formula & symmetry & method & remark & result \\
\hline
SrEuAg2Sb2 & P-3m1, #164 & r²SCAN+rVV10 & - & Sr 4d contribution to N(E$_{F}$) in states per eV per Sr atom 0.060; Eu 5d contribution to N(E$_{F}$) in states per eV per Eu atom 0.17; Eu 4f contribution to N(E$_{F}$) in states per eV per Eu atom 0.16; Ag 4d contribution to N(E$_{F}$) in states per eV per Ag atom 0.012; Sb 5s contribution to N(E$_{F}$) in states per eV per Sb atom 0.004; Sb 5p contribution to N(E$_{F}$) in states per eV per Sb atom 0.044 \\
TlMnFe2Cl8 & P1, #1 & r²SCAN+U+rVV10 & - & minimum Fe–Cl interatomic distance 2.18 Å; minimum Mn–Cl interatomic distance 2.44 Å; minimum Tl–Cl interatomic distance 3.07 Å \\
Li$_{3}$CuP$_{3}$ & C2/m & r²SCAN & - & plasma frequency 3.25 eV; r.m.s. Fermi speed 5.81 ×10⁵ m/s; ρλ 27.7 ×10⁻¹⁶ Ω m²; minimum unscreened plasma frequency 1.80 eV; maximum plasma frequency 4.33 eV; resistivity scaling figure of merit ρλ for the best axis 16.2 ×10⁻¹⁶ Ω m² \\
CaLa3Co & C2/m & r²SCAN & - & mean net atomic charge of Ca from Bader analysis 0.72 e; mean net atomic charge of La from Bader analysis 0.33 e; mean net atomic charge of Co from Bader analysis -1.69 e \\
HgAsP & Cm & r²SCAN+rVV10 & - & bulk elastic modulus 40 GPa \\
Ba$_{2}$Cu(BO$_{3}$)$_{2}$ & C2/m & r²SCAN shifted to the HSE06 gap & - & long-wavelength refractive index 1.80; high-frequency relative permittivity 3.23; real refractive index (589 nm) 1.84; long-wavelength refractive-index anisotropy 0.183; birefringence (λ = 589 nm) 0.241; V-number 24 \\
Ca$_{6}$Cu$_{2}$Au & Immm & r²SCAN & - & mean net atomic charge of Cu from Bader analysis -1.76 e; mean net atomic charge of Au from Bader analysis -2.53 e \\
ZrTi$_{2}$Ni$_{3}$PdAs$_{4}$ & Pm & r²SCAN & - & elastic stiffness constant C$_{44}$ 76.1 GPa; elastic stiffness constant C$_{55}$ 64.4 GPa; elastic stiffness constant C$_{66}$ 75.6 GPa; elastic stiffness constant C$_{15}$ 5.4 GPa; elastic stiffness constant C$_{25}$ 2.6 GPa; elastic stiffness constant C$_{35}$ 4.6 GPa \\
PtCrPaO$_{6}$ & P$\bar{3}$1c & r²SCAN & - & magnitude of C$_{Q}$(O) 8.09 MHz; highest zero-field quadrupole resonance frequency of the O nuclei 2.32 MHz \\
Ta$_{2}$NbP & Cmcm & r²SCAN & metallic, and in good metals electrons carry most of the heat & K/G 2.23; longitudinal sound velocity 5.35 km/s; S-wave velocity V$_{S}$ 2.83 km/s; average elastic wave velocity v$_{m}$ 3.17 km/s; Debye temp. 371 K; minimum lattice thermal conductivity κ$_{min}$ 0.95 W/m·K \\
Cs$_{2}$SiOS$_{2}$ & P$\bar{1}$ & r²SCAN+rVV10 shifted to the HSE06 gap & - & long-wavelength refractive index 1.80; high-frequency relative permittivity 3.25; real refractive index (589 nm) 1.84; long-wavelength refractive-index anisotropy 0.136; birefringence (λ = 589 nm) 0.153; V-number 29 \\
SrCa$_{2}$Al$_{9}$ & R$\bar{3}$m & r²SCAN & - & ΔH$_{f}$ -0.27 eV/atom \\